Simulation summary

1. CoAl3 (Cmcm), V_Co (q = 0) center, Al-rich case, periodic cell with 24 atoms: vdW-DF-cx (remark: doubtful: it includes the strain energy of another functional's geometry) E_f 0.5 eV
2. NiAg2Zn5 (I4/mmm), V_Ni (q = 0) center, 32-atom supercell, elemental reference states: MACE-MPA-0 (machine-learned potential) (remark: doubtful: it relaxed to a cell whose proportions differ from the given one's by over 8%) E_f 0.8 eV
3. Mg3CdZn2Se6 (Cm), neutral F interstitial, 36-atom cell, from the pure elements: DFT-r2SCAN E_f -2.6 eV
4. Ti4Fe3Pd (P4/mmm), V_Fe (q = 0) center (site 1 of 3), 32-atom supercell, elemental reference states: MACE-MPA-0 (machine-learned potential) E_f 1.7 eV